Calculated properties

bare Mo(110) versus 4H-SiC(0001), with one H on each top Si atom, initial uptake of MoO2Cl2 after the inhibitor (dimethylamino)trimethylsilane (100 Pa; a layer with a one-molecule gap in each cell wherever it stays), precursor partial pressure 10 Pa | transition-state theory on r2SCAN+rVV10 (no better than guessing on published processes) (remark: this method missed its lab check on sticking probabilities; first steps on ideal surfaces, not a film's selectivity; this approach missed its lab check on selectivity; uptake on Mo(110) may be too high) | log10 of the uptake rate on Mo(110) over that on H-terminated SiC (250 °C) 13.3